Computed values

At the PBEsol on HSE06 geometries level, the S-La pair (SO–LaHf) in baddeleyite-type hafnium dioxide (charge 0, spin 1/2, on the O site with 3 Hf at a mean 2.08 Å, about C1 symmetry, nucleus: Hf with 7 O at 2.05 to 2.26 Å and 1 S at 2.74 Å, 2.74 Å from the atom with the most spin) (remark: this charge is never the stable one) shows a net unpaired spin inside the atomic Voronoi polyhedron of -0.004 electrons. According to PBEsol on HSE06 geometries, F on C's site next to Sc on Si's site in 4H-SiC (space group P63mc) (4H polytype, charge +1, spin 1/2, on the hexagonal site of C and the quasi-cubic site of Si, about Cs symmetry, nucleus: Si with 4 C at 1.87 to 1.90 Å, 2.92 Å from the atom with the most spin, mean of 2 alike) has a net unpaired spin inside the atomic Voronoi polyhedron of 0.019 electrons.